Simulation summary

Formula  Symmetry  Case  Method  Remark  Result
orthorhombic Sn6Au2Mn  Immm, No. 71  -  HSE06  -  electronic density of states near the Fermi level (within about 0.2 eV) 0.344 states/eV per atom; spin polarization around the Fermi energy 11.10 %; maximum spin magnetic moment on a single atom 3.957 μ_B
Hf4InGaN2  P-6m2  (11-20) surface, 6.4 Å film  r²SCAN  -  electronic density of states near the Fermi level (within about 0.2 eV) 0.438 states/eV per atom
TiRu4Ge3  I4/mmm  (100) surface, 4.2 Å film  PBEsol  -  electronic density of states near the Fermi level (within about 0.2 eV) 1.155 states/eV per atom
monoclinic Al2Au8Mg  C2/m, No. 12  (1 1 0) facet, slab thickness = 7.7 Å  r²SCAN  doubtful  electronic density of states near the Fermi level (within about 0.2 eV) 0.280 states/eV per atom